Q: What does PBEsol ΔSCF on r²SCAN geometries give for O on N's site next to a vacancy of B in BN [F-43m] (charge -2, atom: O with 3 B at 1.52 Å, part of the defect) (remark: such values missed their lab check)?
A: The ΔEB(O 1s) relative to O_N (q = +1) is -2.89 eV.

Q: What does LAK ΔSCF on r²SCAN geometries give for an O atom (neighbours Ga at 1.85 Å (which has 4 O), Ga at 1.89 Å (4 O), In at 2.15 Å (6 O); 2.51 Å from the defect) at an O vacancy (charge +2; the missing O was bonded to 2 Ga and 1 Zn; nearest metals Zn at 1.6 Å, Ga at 2.3 Å, Ga at 2.3 Å, Ga at 2.6 Å and Ga at 3.2 Å) in InGaZnO4 with an amorphous structure (remark: not checked against measurements; a learned potential made the glass; without the cell's charged background, about 0.2 eV higher per unit of positive charge)?
A: The O 1s binding energy relative to the average for oxygen in the defect-free film is 0.80 eV.